compound, symmetry, case, functional, remark, result
WFe2Ni, P4/mmm, at 2.5 GPa, PBEsol+DMFT, -, largest lasting magnetic moment of any d shell in the paramagnetic regime 0.621 μB; maximum instantaneous local moment of a d shell 1.867 μB; quasiparticle mass enhancement 1.841
ordered Nb₀.₅Ta₀.₅WSi, Fmm2, -, PBEsol+DMFT, -, largest lasting magnetic moment of any d shell in the paramagnetic regime 0.133 μB; maximum instantaneous local moment of a d shell 1.720 μB; quasiparticle mass enhancement 1.024
CsCl-type MnPd, -, +2% isotropic strain within the (110) plane, PBEsol+DMFT, not the ground state, largest lasting magnetic moment of any d shell in the paramagnetic regime 3.997 μB; maximum instantaneous local moment of a d shell 4.071 μB
NbAu, P4/mmm, -, PBEsol+DMFT, -, largest lasting magnetic moment of any d shell in the paramagnetic regime 0.176 μB; maximum instantaneous local moment of a d shell 1.763 μB; quasiparticle mass enhancement 1.133
MnNi₅Sn₂N₂, I4/mmm, -, PBEsol+DMFT, -, largest lasting magnetic moment of any d shell in the paramagnetic regime 2.846 μB; maximum instantaneous local moment of a d shell 3.146 μB
ScNb₂Mn₃, P4/mmm, at 4 GPa, PBEsol+DMFT, doubtful: the result may owe much to the strain of another method's geometry, largest lasting magnetic moment of any d shell in the paramagnetic regime 1.133 μB; maximum instantaneous local moment of a d shell 2.307 μB; quasiparticle mass enhancement 1.980
Cu₂NbAs₂, P-3m1, -, PBEsol+DMFT, -, largest lasting magnetic moment of any d shell in the paramagnetic regime 0.353 μB; maximum instantaneous local moment of a d shell 1.806 μB; quasiparticle mass enhancement 1.204
dititanium carbide, P4₂/mnm, -, PBEsol+DMFT, -, largest lasting magnetic moment of any d shell in the paramagnetic regime 0.088 μB; maximum instantaneous local moment of a d shell 1.575 μB; quasiparticle mass enhancement 1.140
Ru₃PtGeSi₃, P4mm, -, PBEsol+DMFT, -, largest lasting magnetic moment of any d shell in the paramagnetic regime 0.113 μB; maximum instantaneous local moment of a d shell 1.428 μB; quasiparticle mass enhancement 1.072
TiW₂CN₂, P3m1, -, PBEsol+DMFT, -, largest lasting magnetic moment of any d shell in the paramagnetic regime 0.148 μB; maximum instantaneous local moment of a d shell 1.498 μB; quasiparticle mass enhancement 1.133
MoPt3, P63/mmc, -, PBEsol+DMFT, -, largest lasting magnetic moment of any d shell in the paramagnetic regime 0.216 μB; maximum instantaneous local moment of a d shell 1.800 μB; quasiparticle mass enhancement 1.118
LaFeF6, Fm-3m, +1.6% biaxial strain in the (110) plane, PBEsol+DMFT, -, largest lasting magnetic moment of any d shell in the paramagnetic regime 4.813 μB; maximum instantaneous local moment of a d shell 4.831 μB
CrIrTe, Cmcm, -, PBEsol+DMFT, -, largest lasting magnetic moment of any d shell in the paramagnetic regime 0.241 μB; maximum instantaneous local moment of a d shell 2.007 μB; quasiparticle mass enhancement 1.249
A15 Nb₃In, -, -, PBEsol+DMFT, -, largest lasting magnetic moment of any d shell in the paramagnetic regime 0.210 μB; maximum instantaneous local moment of a d shell 1.754 μB; quasiparticle mass enhancement 1.154
Heusler TiCo₂Ga, -, -, PBEsol+DMFT, -, largest lasting magnetic moment of any d shell in the paramagnetic regime 0.380 μB; maximum instantaneous local moment of a d shell 1.577 μB; quasiparticle mass enhancement 1.718
FeRh₂In, P4/mmm, at 12 GPa, PBEsol+DMFT, -, largest lasting magnetic moment of any d shell in the paramagnetic regime 2.953 μB; maximum instantaneous local moment of a d shell 3.088 μB
NiAs-type niobium(II) sulfide, -, -, PBEsol+DMFT, -, largest lasting magnetic moment of any d shell in the paramagnetic regime 0.123 μB; maximum instantaneous local moment of a d shell 1.693 μB; quasiparticle mass enhancement 1.124
SrTiIr, P4/nmm, -, PBEsol+DMFT, -, largest lasting magnetic moment of any d shell in the paramagnetic regime 0.182 μB; maximum instantaneous local moment of a d shell 1.597 μB; quasiparticle mass enhancement 1.107
cubic titanium trialuminide, -, under +1.5% shear between [110] and [001], PBEsol+DMFT, -, largest lasting magnetic moment of any d shell in the paramagnetic regime 0.159 μB; maximum instantaneous local moment of a d shell 1.655 μB; quasiparticle mass enhancement 1.129
tau-MnAl, P4/mmm, -2.4% biaxial strain in the (110) plane, PBEsol+DMFT, -, largest lasting magnetic moment of any d shell in the paramagnetic regime 2.389 μB; maximum instantaneous local moment of a d shell 2.846 μB
TlInRuH₆, P312, -, PBEsol+DMFT, -, largest lasting magnetic moment of any d shell in the paramagnetic regime 0.027 μB; maximum instantaneous local moment of a d shell 1.328 μB
Fe8Al, I4/mmm, -, PBEsol+DMFT, -, largest lasting magnetic moment of any d shell in the paramagnetic regime 2.027 μB; maximum instantaneous local moment of a d shell 2.471 μB
SrPbCu₂O₂Se₂, P3m1, -, PBEsol+DMFT, -, largest lasting magnetic moment of any d shell in the paramagnetic regime 0.064 μB; maximum instantaneous local moment of a d shell 0.599 μB; quasiparticle mass enhancement 1.059
Ba2RuRhGe2, P-4m2, -0.5% uniaxial strain along [100], PBEsol+DMFT, -, largest lasting magnetic moment of any d shell in the paramagnetic regime 0.057 μB; maximum instantaneous local moment of a d shell 1.430 μB; quasiparticle mass enhancement 1.043